1. BaSrPd₂In₄ [Amm2, no. 38]: r2SCAN nearest neighbours (Pd–In) 2.76 Å, nearest neighbours (Ba–Pd) 3.12 Å, nearest neighbours (Sr–Pd) 3.12 Å
2. C₆H₁₈Cl₂O₆P₂Pd [Cc, no. 9]: r2SCAN+rVV10 electron density of states mass 11 m_e, effective density of conduction states at 300 K 9e+20 per cm³, distance to the next conduction band 0.00 eV, hole density of states mass 24 m_e, effective density of valence states at 300 K 2.9e+21 per cm³, distance to the next valence band 0.00 eV
3. Fr2CuScCl6 [Fm-3m]: r2SCAN+rVV10 electrons per atom (filled shells, Cu 3d) 9.9, band centre from the valence band top (filled shells, Cu 3d) -0.42 eV, electrons per atom (filled shells, Sc 3d) 1.5, electrons per atom (filled shells, Cl 3p) 5.6, band centre from the valence band top (filled shells, Cl 3p) -3.53 eV
4. SrIr2Sn2 [P4/nmm]: r2SCAN electrons per atom (filled shells, Ir 5d) 8.3, band centre from the Fermi level (filled shells, Ir 5d) -2.54 eV, electrons per atom (filled shells, Sn 5s) 1.4, band centre from the Fermi level (filled shells, Sn 5s) -8.02 eV, electrons per atom (filled shells, Sn 5p) 2.8, band centre from the Fermi level (filled shells, Sn 5p) -3.53 eV